DFT results

1. GeSi₂C₂Sn [P3m1], B atom occupying a C lattice site (site 1 of 4), 1 of 12 replaced: PBEsol unit cell dimension a 3.488 Å, lattice constant c 17.67 Å, mean dopant–neighbour distance over the 4 closest atoms 2.080 Å, change in average atomic volume 0.927 %